Relaxed structures from a DFT study of these cases:
- W on Ga's site with added H near the interface of amorphous Al2O3 on amorphous InGaZnO4
- W on Ga's site near the interface of amorphous Al2O3 on amorphous InGaZnO4

They can include metastable forms and reference structures, such as a clean host or a free molecule. Learned potentials proposed many of the starting structures, and made any amorphous part.

A periodic cell (Al52Ga19In20O158WZn20, charge +3), relaxed in HSE06:
270
Lattice="11 0 0 0 11 0 0 0 25.6374" pbc="T T T"
O 0.29 10.062 0.117
Ga 8.414 3.74 0.159
O 7.751 9.711 0.221
In 2.736 4.019 0.529
Zn 3.638 0.249 0.561
O 5.787 7.512 0.798
Zn 8.078 0.647 0.88
O 5.806 2.895 1.113
Ga 5.808 5.674 1.088
In 3.576 7.635 1.103
O 1.357 7.75 1.08
In 9.488 8.995 1.053
O 9.243 5.07 1.198
O 3.966 5.505 1.248
In 0.107 6.043 1.177
O 9.047 2.391 1.448
Zn 0.01 2.646 1.451
O 3.253 9.723 1.699
Zn 1.368 9.8 1.764
O 3.424 2.065 1.87
O 1.123 4.167 2.077
O 5.285 0.147 2.264
O 0.776 0.985 2.294
W 5.392 1.876 2.506
O 9.638 7.445 2.498
O 8.931 10.592 2.476
O 6.457 5.561 2.861
Zn 8.507 5.721 2.936
O 4.358 7.627 3.154
Ga 10.452 0.214 3.332
Ga 2.271 1.596 3.288
O 7.083 1.694 3.259
Zn 8.789 2.742 3.394
O 1.074 6.485 3.481
O 0.384 9.571 3.488
In 4.184 9.724 3.652
Ga 1.399 4.657 3.901
Ga 10.79 7.773 3.901
O 4.732 2.617 4.025
Zn 5.102 4.717 4.095
O 9.211 4.377 4.228
Zn 2.904 6.927 4.248
O 2.835 0.197 4.31
In 6.152 7.383 4.336
O 6.157 9.458 4.316
O 1.575 2.831 4.415
In 7.668 10.861 4.428
O 9.824 1.417 4.524
O 3.233 5.014 4.517
O 8.005 6.886 5.05
Zn 1.519 9.867 5.109
O 2.963 8.612 5.176
O 6.289 4.08 5.509
Zn 10.986 2.823 5.683
O 10.775 7.973 5.679
Ga 5.657 2.38 5.763
O 0.825 4.806 5.788
O 8.969 10.081 5.819
O 6.703 0.93 5.965
In 8.291 4.959 5.979
O 5.121 6.733 6.082
In 2.707 3.897 6.343
O 4.05 2.202 6.603
Zn 0.367 6.419 6.733
In 8.816 8.159 6.714
O 0.948 10.603 6.801
In 3.945 8.161 6.989
In 9.935 0.392 7.145
Zn 2.702 0.789 7.06
O 9.68 2.506 7.149
O 1.412 2.447 7.191
O 4.235 10.273 7.291
O 9.483 6.184 7.365
Zn 5.637 5.366 7.468
O 1.831 7.531 7.632
In 6.413 10.769 7.735
O 7.43 4.445 7.812
O 7.052 8.736 7.776
O 3.963 4.42 7.909
Ga 0.916 9.128 7.949
O 8.351 0.358 8.503
O 10.176 8.852 8.464
O 6.008 1.884 8.572
In 8.02 2.565 8.583
Ga 4.311 2.671 8.568
In 0.224 3.017 8.83
Zn 8.581 5.512 9.036
O 3.295 1.081 9.059
O 4.23 8.254 9.072
Ga 3.897 10.147 9.202
O 10.885 0.944 9.281
O 5.894 6.064 9.327
O 1.994 9.673 9.378
Zn 2.268 7.505 9.628
O 9.449 3.813 9.667
In 6.329 8.111 9.656
O 5.682 10.376 9.82
Zn 1.613 0.477 10.012
O 1.624 3.909 10.028
Ga 9.98 7.939 10.112
O 8.317 7.078 10.205
O 4.459 3.401 10.365
Ga 4.705 5.258 10.448
O 0.464 6.93 10.415
In 9.33 0.228 10.504
Zn 6.007 1.287 10.528
O 7.905 1.768 10.672
O 3.204 6.365 10.829
Ga 2.811 3.026 11.204
O 9.733 9.369 11.29
O 2.074 1.411 11.592
In 1.17 5.342 11.651
In 9.12 3.064 11.751
O 3.416 9.343 11.831
Zn 7.509 6.388 12.005
Ga 4.232 7.503 12.012
O 5.922 8.444 11.984
O 5.418 5.908 12.085
O 5.21 1.215 12.252
O 10.942 3.686 12.321
O 10.075 1.032 12.393
Zn 5.009 10.319 12.409
O 8.102 4.671 12.488
O 2.793 4.205 12.575
Ga 0.853 1.259 12.931
Ga 9.801 8.956 13.107
O 8.306 7.808 13.257
Ga 2.279 9.119 13.29
O 0.534 8.295 13.418
Zn 4.328 4.858 13.476
O 3.232 7.374 13.521
Ga 5.979 2.023 13.669
O 7.846 2.219 13.745
O 0.552 5.634 13.667
Ga 6.691 8.472 13.812
O 1.496 10.771 13.813
O 5.876 3.816 14.04
Al 0.015 4.02 14.118
Al 7.717 4.119 14.114
O 6.262 10.225 14.08
O 0.678 2.354 14.365
O 9.513 10.044 14.561
Al 0.629 7.016 14.66
In 9.327 1.151 14.822
O 9.386 3.854 14.904
O 7.435 5.634 15.083
O 3.075 9.278 15.084
O 5.716 7.65 15.244
O 4.11 5.728 15.344
Al 3.614 7.55 15.323
O 5.342 1.486 15.358
O 10.186 7.307 15.613
Al 1.895 10.493 15.553
O 3.035 3.412 15.748
Al 6.198 10.975 15.681
O 1.955 6.805 15.756
Al 5.8 5.764 15.86
O 0.662 4.271 16.008
Al 9.807 9.048 16.042
Al 1.355 2.535 16.065
Al 2.44 5.07 16.052
Al 8.63 6.551 16.064
O 7.841 0.382 16.225
O 2.199 1.022 16.271
Al 4.595 2.822 16.34
O 8.162 8.315 16.335
O 0.451 9.734 16.331
O 10.481 1.919 16.562
Al 9.768 3.626 16.714
O 5.72 4.166 16.788
O 5.529 9.804 16.801
Al 6.497 8.268 16.937
O 8.928 5.22 17.232
O 8.051 2.9 17.286
O 3.942 7.717 17.27
O 6.645 6.444 17.395
Al 7.248 4.42 17.65
O 2.718 10.233 17.715
Al 7.904 1.232 17.771
O 4.27 1.987 17.848
O 2.497 5.24 17.822
Al 4.165 9.364 17.815
O 1.528 2.614 18.046
Al 0.979 9.642 18.029
Al 2.635 1.103 18.089
Al 2.701 6.915 18.282
O 10.337 3.577 18.526
O 1.369 8.018 18.541
O 10.178 9.147 18.504
O 6.476 0.617 18.613
Al 10.877 1.835 18.615
Al 1.156 4.346 18.643
O 6.727 8.555 18.713
O 0.836 0.237 18.841
O 9.305 0.891 18.785
O 0.137 5.801 18.933
Al 9.459 5.117 19.228
Al 7.216 6.855 19.163
O 8.955 6.907 19.349
Al 10.705 7.504 19.257
Al 5.093 1.613 19.379
O 7.456 4.843 19.366
O 4.542 9.428 19.61
Al 9.499 10.352 19.605
Al 6.385 10.055 19.732
O 3.353 0.973 19.837
O 3.452 6.802 19.895
O 1.933 4.278 20.312
O 5.903 2.953 20.366
O 5.959 6.495 20.387
O 0.501 1.927 20.51
O 8.009 10.184 20.454
Al 0.983 0.234 20.697
Al 4.816 7.844 20.696
O 5.604 0.477 20.832
Al 6.141 4.751 20.816
Al 3.798 10.582 20.871
O 9.757 4.743 20.954
Al 2.953 5.55 21.027
O 0.136 7.565 20.978
O 2.112 9.87 20.956
O 10.469 10.415 21.051
O 6.131 8.902 21.445
Al 1.351 3.073 21.454
Al 6.529 1.841 21.647
O 4.372 4.685 21.683
Al 0.044 5.846 21.774
Al 1.702 8.18 21.769
O 3.624 8.155 22.035
Al 7.594 9.601 22.047
O 1.806 6.306 22.126
O 8.186 2.397 22.157
Al 8.854 4.26 22.41
O 7.154 4.923 22.39
O 2.733 2.46 22.466
O 0.495 4.022 22.619
O 3.946 10.917 22.672
O 0.955 0.446 22.833
Al 10.518 10.079 22.766
Al 4.14 3.444 22.913
O 9.024 8.985 22.875
O 7.094 0.12 22.989
O 9.789 6.013 23.04
O 5.596 2.433 23.056
Al 2.607 0.859 23.256
O 0.747 8.818 23.255
Al 8.381 1.363 23.585
Al 4.196 7.898 23.664
Al 5.418 10.8 23.654
Al 6.613 5.81 23.846
Al 9.278 7.465 23.775
O 5.026 6.41 23.857
O 9.783 0.367 23.957
O 9.316 3.732 24.145
O 5.442 9.131 24.199
Al 0.104 3.872 24.282
O 7.607 7.235 24.331
Al 0.476 0.651 24.721
O 4.104 3.437 24.703
O 2.87 8.158 24.783
O 2.282 0.643 24.938
Al 5.678 2.447 24.915
O 7.513 1.99 25.031
Al 1.059 8.423 24.987
O 5.143 0.756 25.089
O 0.369 2.366 25.191
O 1.079 4.985 25.231
O 10.299 7.677 25.22
O 6.783 4.758 25.346
Al 6.667 8.451 25.267

A periodic cell (Al52Ga19In20O158WZn20, charge +2, net moment 1 μB), relaxed in HSE06:
270
Lattice="11 0 0 0 11 0 0 0 25.6374" pbc="T T T"
O 7.811 9.671 0.147
O 0.347 10.085 0.102
Ga 8.442 3.645 0.154
In 2.695 4.112 0.465
Zn 3.695 0.361 0.642
O 5.755 7.518 0.741
Zn 7.857 0.583 0.99
Ga 5.872 5.683 0.981
In 9.534 9.054 1.046
O 9.257 5.045 1.087
O 1.424 7.798 1.097
O 5.75 2.927 1.172
In 0.093 6.094 1.166
In 3.629 7.77 1.18
O 4.05 5.401 1.407
O 9.079 2.346 1.46
Zn 0.032 2.589 1.458
O 5.955 0.29 1.75
Zn 1.415 9.851 1.79
O 3.336 9.874 1.863
O 1.154 4.133 2.017
O 3.546 1.91 2.118
O 0.792 0.94 2.335
O 9.533 7.416 2.422
O 8.933 10.568 2.487
W 5.529 1.803 2.581
Zn 8.488 5.65 2.807
O 6.488 5.651 2.774
O 4.251 7.599 3.188
Zn 4.638 4.819 3.315
Ga 10.448 0.151 3.375
Ga 2.263 1.468 3.426
O 7.249 1.631 3.407
Zn 8.865 2.661 3.439
O 0.906 6.444 3.39
O 0.308 9.47 3.422
Ga 1.295 4.647 3.857
Ga 10.621 7.723 3.865
In 4.061 9.757 3.915
O 5.36 3.164 4.035
O 4.829 0.715 4.05
O 9.279 4.374 4.118
Zn 2.721 6.964 4.2
In 6.144 7.236 4.337
O 6.082 9.284 4.339
O 1.634 2.867 4.412
O 3.101 5.075 4.444
In 7.515 10.727 4.361
O 9.993 1.374 4.644
O 2.402 0.12 4.651
O 8.052 6.854 5.11
O 2.844 8.553 5.246
Zn 1.202 9.6 5.253
Ga 5.378 1.859 5.434
O 10.794 7.967 5.649
Zn 0.084 2.813 5.694
O 8.926 9.997 5.685
O 0.756 4.854 5.777
O 6.813 0.936 6.04
In 8.686 4.998 5.974
O 5.095 6.684 6.092
In 2.714 3.946 6.271
O 3.988 2.186 6.51
In 8.801 8.165 6.745
Zn 2.567 0.777 6.808
Zn 0.426 6.471 6.813
In 9.801 0.49 6.854
O 0.782 10.615 6.889
In 3.929 8.127 6.998
O 9.664 2.636 7.101
O 1.414 2.519 7.197
O 4.275 10.241 7.225
O 7.322 4.379 7.4
Zn 5.624 5.399 7.45
O 9.527 6.207 7.481
O 1.787 7.61 7.708
O 3.982 4.398 7.841
O 7.069 8.726 7.832
In 6.442 10.753 7.759
Ga 0.849 9.211 8.091
O 8.409 0.4 8.413
Ga 4.29 2.643 8.486
In 7.955 2.571 8.457
O 10.121 8.825 8.529
O 5.984 1.879 8.601
In 0.146 3.09 8.807
O 3.278 1.079 8.955
Zn 8.324 5.524 9.001
O 4.251 8.258 9.072
Ga 3.895 10.19 9.12
O 6.027 5.979 9.325
O 10.892 1.09 9.415
O 2.014 9.719 9.441
O 9.265 3.864 9.596
Zn 2.277 7.564 9.681
In 6.322 8.123 9.698
O 5.659 10.391 9.823
Zn 1.639 0.578 9.971
O 1.564 3.955 10.02
Ga 9.948 7.91 10.152
O 4.425 3.407 10.313
O 8.281 7.081 10.252
Ga 4.746 5.244 10.445
In 9.351 0.23 10.472
Zn 5.992 1.312 10.532
O 0.478 6.982 10.49
O 7.906 1.722 10.653
O 3.26 6.377 10.795
Ga 2.784 3.07 11.169
O 9.725 9.379 11.308
O 2.106 1.442 11.605
In 9.076 3.067 11.697
In 1.146 5.359 11.655
O 3.414 9.318 11.867
Zn 7.516 6.381 12.033
Ga 4.234 7.496 12.024
O 5.921 8.446 11.988
O 5.435 5.903 12.084
O 5.194 1.223 12.255
O 10.878 3.723 12.289
Zn 5 10.326 12.388
O 10.064 1.041 12.494
O 2.788 4.249 12.543
O 8.07 4.65 12.493
Ga 0.873 1.263 12.934
Ga 9.805 8.956 13.113
O 8.31 7.801 13.275
Ga 2.274 9.109 13.308
O 0.535 8.286 13.444
Zn 4.31 4.874 13.481
O 3.238 7.343 13.536
Ga 5.945 2.031 13.676
O 0.567 5.623 13.69
O 7.804 2.221 13.756
Ga 6.694 8.477 13.812
O 1.496 10.77 13.826
O 5.848 3.825 14.064
Al 0.005 4.013 14.089
Al 7.71 4.098 14.121
O 6.259 10.226 14.078
O 0.793 2.425 14.325
O 9.514 10.021 14.575
Al 0.634 7.005 14.682
In 9.314 1.133 14.767
O 9.394 3.836 14.89
O 7.446 5.616 15.093
O 3.07 9.264 15.095
O 5.727 7.645 15.247
Al 3.621 7.54 15.333
O 5.333 1.48 15.368
O 4.116 5.724 15.367
O 10.193 7.292 15.635
Al 1.895 10.488 15.564
Al 6.202 10.975 15.679
O 3.045 3.414 15.769
O 1.962 6.8 15.779
Al 5.81 5.751 15.865
Al 9.817 9.037 16.048
Al 1.364 2.531 16.053
O 0.66 4.269 16.053
Al 2.442 5.064 16.07
Al 8.633 6.542 16.077
O 7.846 0.375 16.215
O 2.208 1.017 16.279
O 8.173 8.309 16.347
Al 4.604 2.821 16.353
O 0.456 9.725 16.352
O 10.498 1.905 16.506
Al 9.797 3.609 16.7
O 5.734 4.159 16.805
O 5.537 9.803 16.802
Al 6.506 8.267 16.938
O 8.943 5.202 17.232
O 8.071 2.883 17.279
O 3.959 7.718 17.278
O 6.663 6.444 17.394
Al 7.273 4.4 17.648
O 2.729 10.228 17.727
Al 7.927 1.216 17.764
O 2.52 5.236 17.838
Al 4.18 9.365 17.825
O 4.284 1.978 17.858
Al 0.989 9.638 18.05
Al 2.646 1.098 18.097
O 1.536 2.602 18.056
Al 2.716 6.915 18.285
O 10.345 3.558 18.527
O 1.381 8.008 18.548
O 10.197 9.141 18.537
O 6.499 0.609 18.619
Al 10.903 1.829 18.648
Al 1.167 4.339 18.635
O 6.747 8.557 18.714
O 9.33 0.883 18.781
O 0.853 0.231 18.866
O 0.147 5.791 18.927
Al 9.475 5.106 19.227
Al 7.234 6.855 19.157
O 8.97 6.895 19.348
Al 10.72 7.493 19.27
Al 5.114 1.603 19.387
O 7.473 4.831 19.361
O 4.565 9.428 19.618
Al 9.529 10.357 19.628
Al 6.412 10.052 19.747
O 3.366 0.967 19.845
O 3.467 6.814 19.897
O 1.95 4.277 20.31
O 5.915 2.949 20.364
O 5.974 6.494 20.375
O 0.522 1.927 20.528
O 8.036 10.19 20.471
Al 1.014 0.233 20.735
Al 4.84 7.845 20.704
O 5.622 0.479 20.841
Al 6.155 4.746 20.795
O 2.129 9.847 20.946
Al 3.808 10.574 20.875
O 9.778 4.739 20.958
Al 2.967 5.554 21.017
O 0.151 7.547 20.991
O 10.494 10.421 21.079
O 6.167 8.899 21.444
Al 1.388 3.071 21.463
Al 6.535 1.849 21.668
O 4.391 4.703 21.665
Al 0.068 5.83 21.796
Al 1.724 8.174 21.774
O 3.654 8.151 22.049
O 8.202 2.387 22.144
O 1.835 6.305 22.13
Al 7.618 9.615 22.069
O 7.183 4.924 22.348
Al 8.858 4.212 22.384
O 2.773 2.47 22.472
O 0.536 4.033 22.618
O 3.962 10.906 22.663
O 1.023 0.451 22.837
Al 10.545 10.081 22.793
Al 4.161 3.48 22.911
O 9.05 8.98 22.895
O 7.11 0.146 22.996
O 5.631 2.514 23.065
O 9.829 5.991 23.078
Al 2.669 0.88 23.301
O 0.789 8.82 23.262
Al 8.409 1.395 23.615
Al 4.236 7.913 23.678
Al 5.431 10.825 23.654
Al 6.643 5.795 23.802
O 5.057 6.41 23.85
Al 9.316 7.455 23.798
O 9.828 0.396 23.938
O 9.325 3.655 24.105
O 5.489 9.15 24.18
Al 0.098 3.912 24.276
O 7.635 7.201 24.326
Al 0.513 0.683 24.722
O 4.089 3.521 24.699
O 2.938 8.201 24.823
O 2.314 0.672 24.981
O 5.053 0.857 24.991
Al 5.682 2.53 24.96
Al 1.111 8.457 25.004
O 7.501 1.998 25.052
O 0.425 2.412 25.182
O 1.061 5.077 25.19
O 10.354 7.692 25.23
Al 6.704 8.444 25.241
O 6.779 4.701 25.274

A periodic cell (Al52Ga20In20O158Zn20), relaxed in r2SCAN:
270
Lattice="11 0 0 0 11 0 0 0 25.6374" pbc="T T T"
O 7.707 9.538 0.147
Ga 8.417 3.649 0.156
O 0.394 10.082 0.17
In 2.64 3.855 0.603
Zn 3.667 0.436 0.748
O 5.695 7.198 0.674
Zn 7.463 0.425 0.833
O 9.18 5.216 0.852
In 9.521 9.165 1.02
Ga 5.758 5.243 1.098
O 5.788 3.188 1.187
In 0.082 6.113 1.224
In 3.655 7.605 1.218
O 1.458 7.798 1.18
O 9.054 2.534 1.538
O 3.893 5.296 1.508
Zn 10.969 2.688 1.573
O 3.259 2.159 1.794
Zn 1.413 9.8 1.91
O 3.336 9.881 1.946
O 6.094 0.247 2.154
O 0.914 4.295 2.191
O 8.868 10.772 2.34
O 0.801 1.044 2.36
O 9.288 7.581 2.37
Ga 5.443 1.958 2.482
Zn 8.41 5.742 2.577
O 6.487 5.657 2.812
O 4.154 7.298 3.248
Ga 10.372 0.3 3.27
Ga 2.358 1.67 3.407
Zn 8.585 2.855 3.4
O 0.115 9.552 3.409
Zn 4.268 5.178 3.542
O 0.537 6.637 3.479
O 6.846 2.22 3.773
O 4.375 1.333 3.926
O 9.26 4.552 3.903
Ga 0.906 4.817 4.021
Ga 10.155 7.865 3.971
In 4.009 10.126 3.97
In 7.259 10.93 4.016
Zn 2.353 7.237 4.067
In 6.146 7.301 4.236
O 5.887 9.37 4.401
O 1.67 3.031 4.456
O 9.92 1.533 4.555
O 2.24 0.256 4.668
O 2.594 5.432 4.716
O 4.9 3.982 4.933
O 8.215 7.073 4.948
O 2.798 8.731 5.155
Zn 1.082 9.692 5.194
Ga 5.49 2.226 5.255
O 8.743 10.011 5.318
Zn 0.178 2.793 5.729
O 10.719 8.153 5.725
O 0.099 4.905 5.808
In 8.887 5.14 5.85
O 6.68 0.918 5.907
In 3.046 3.884 6.104
O 5.223 6.796 6.076
In 9.612 0.516 6.461
O 4.138 2.045 6.616
Zn 2.577 0.829 6.668
In 8.702 8.32 6.692
Zn 0.351 6.566 6.811
In 3.893 8.149 6.873
O 0.646 10.726 6.853
O 9.77 2.555 7.109
O 1.558 2.642 7.166
O 7.448 4.392 7.202
Zn 5.693 5.31 7.226
O 4.127 10.268 7.19
O 9.416 6.435 7.524
O 1.707 7.697 7.65
In 6.29 10.829 7.61
O 7.009 8.821 7.775
O 4.079 4.415 7.887
Ga 0.789 9.326 8.041
O 8.373 0.379 8.14
In 8.006 2.589 8.335
Ga 4.329 2.611 8.476
O 6.064 1.889 8.616
O 10.061 9.044 8.656
In 0.21 3.066 8.776
Zn 8.267 5.533 8.927
O 4.211 8.258 8.988
O 3.329 1.089 9.122
Ga 3.854 10.206 9.103
O 6.094 5.977 9.182
O 1.965 9.739 9.422
O 9.245 3.857 9.531
Zn 2.284 7.607 9.605
In 6.302 8.128 9.626
O 10.924 1.178 9.651
O 5.657 10.366 9.752
O 1.676 3.904 9.977
In 9.336 10.934 9.984
Zn 1.663 0.569 10.094
Ga 9.956 7.868 10.149
O 8.273 7.091 10.236
O 4.52 3.39 10.308
Ga 4.769 5.238 10.273
O 0.502 6.952 10.4
Zn 6.082 1.252 10.503
O 8.03 1.467 10.583
O 3.274 6.378 10.707
Ga 2.885 3.012 11.153
O 9.777 9.366 11.299
In 9.146 2.848 11.623
In 1.253 5.344 11.564
O 2.201 1.418 11.717
O 3.411 9.319 11.833
O 5.484 5.899 11.949
O 5.923 8.469 11.941
Zn 7.558 6.266 11.964
Ga 4.259 7.479 11.957
O 10.909 3.724 12.111
O 5.25 1.202 12.218
Zn 5.029 10.311 12.342
O 8.144 4.524 12.407
O 2.866 4.25 12.491
O 10.15 1.139 12.783
Ga 0.974 1.289 13.063
Ga 9.832 8.914 13.084
O 8.335 7.726 13.216
Ga 2.313 9.11 13.314
Zn 4.375 4.896 13.411
O 0.589 8.247 13.411
O 3.312 7.311 13.501
Ga 5.958 2.026 13.661
O 0.645 5.56 13.654
O 7.806 2.192 13.801
Ga 6.725 8.432 13.753
Al 10.987 3.971 13.86
O 1.54 10.753 13.911
O 5.882 3.833 14.003
Al 7.776 4.053 14.066
O 6.292 10.184 14.052
O 1.018 2.624 14.32
Al 0.7 6.948 14.638
O 9.528 9.919 14.568
In 9.338 1.056 14.772
O 9.5 3.869 14.845
O 7.496 5.57 15.047
O 3.124 9.22 15.093
O 5.78 7.612 15.222
Al 3.692 7.502 15.317
O 5.356 1.442 15.355
O 4.178 5.691 15.355
O 10.255 7.217 15.589
Al 1.963 10.435 15.646
O 2.02 6.758 15.745
Al 6.234 10.929 15.654
O 3.099 3.396 15.84
Al 5.872 5.692 15.848
Al 8.7 6.464 16.042
Al 9.87 8.957 16.023
Al 1.409 2.529 16.088
Al 2.529 5.052 16.12
O 7.88 0.287 16.223
O 2.248 1 16.303
O 10.559 1.877 16.405
Al 4.643 2.761 16.382
O 0.742 4.257 16.424
O 8.243 8.224 16.362
O 0.487 9.667 16.393
Al 9.88 3.57 16.689
O 5.796 4.092 16.783
O 5.579 9.761 16.795
Al 6.564 8.223 16.931
O 8.122 2.795 17.239
O 8.966 5.136 17.212
O 4.01 7.687 17.29
O 6.681 6.399 17.384
Al 7.331 4.305 17.641
O 2.762 10.174 17.705
Al 7.979 1.139 17.77
Al 4.236 9.331 17.848
O 4.339 1.909 17.884
O 2.651 5.231 17.886
Al 2.68 1.049 18.141
O 1.57 2.522 18.139
Al 1.012 9.584 18.104
Al 2.801 6.898 18.346
Al 1.174 4.325 18.484
O 6.557 0.537 18.644
O 10.326 3.473 18.564
O 1.437 7.96 18.591
O 10.242 9.077 18.611
O 6.817 8.519 18.713
O 9.389 0.812 18.79
Al 10.956 1.794 18.784
O 0.908 0.175 18.931
O 0.147 5.749 18.866
Al 7.263 6.799 19.15
Al 9.51 5.034 19.26
Al 10.752 7.425 19.306
Al 5.166 1.523 19.419
O 7.514 4.742 19.352
O 8.993 6.824 19.392
O 4.613 9.362 19.64
Al 9.556 10.296 19.683
Al 6.462 9.98 19.784
O 3.425 0.888 19.874
O 3.507 6.788 19.966
O 1.911 4.274 20.293
O 5.968 2.853 20.393
O 6.004 6.421 20.356
O 8.069 10.151 20.538
O 0.517 1.878 20.593
Al 1.041 0.185 20.819
Al 6.183 4.663 20.786
Al 4.888 7.776 20.77
O 5.66 0.386 20.869
Al 3.868 10.501 20.946
O 9.838 4.687 20.997
Al 2.987 5.485 21.026
O 0.202 7.464 21.027
O 2.165 9.811 20.984
O 10.521 10.36 21.132
Al 1.411 3.058 21.465
O 6.229 8.809 21.477
O 4.415 4.605 21.627
Al 6.556 1.747 21.735
Al 1.767 8.136 21.817
Al 0.136 5.763 21.874
O 8.234 2.308 22.141
O 3.683 8.204 22.07
Al 7.641 9.573 22.149
O 1.911 6.268 22.186
O 7.227 4.856 22.312
O 2.801 2.416 22.441
Al 8.878 4.112 22.379
O 0.607 3.999 22.675
O 4.032 10.898 22.747
O 1.047 0.419 22.843
Al 4.18 3.428 22.931
Al 10.577 10.045 22.857
O 9.089 8.933 22.957
O 7.127 0.11 23.065
O 5.644 2.443 23.11
O 9.906 5.921 23.167
Al 2.687 0.849 23.307
O 0.84 8.797 23.305
O 5.084 6.394 23.644
Al 8.494 1.426 23.682
Al 4.239 7.883 23.697
Al 6.643 5.735 23.757
Al 5.465 10.81 23.818
Al 9.342 7.388 23.864
O 9.876 0.362 24.009
O 9.354 3.497 24.083
Al 0.121 3.896 24.334
O 7.645 7.115 24.307
O 5.474 9.1 24.267
O 4.07 3.511 24.696
Al 0.555 0.677 24.822
O 2.948 8.116 24.862
O 2.358 0.621 24.982
Al 5.709 2.621 25.045
O 7.529 1.937 25.105
O 6.743 4.566 25.13
Al 1.148 8.435 25.063
O 5.17 0.851 25.193
O 0.471 2.405 25.278
O 1.095 5.013 25.289
O 10.394 7.711 25.269
Al 6.653 8.244 25.287
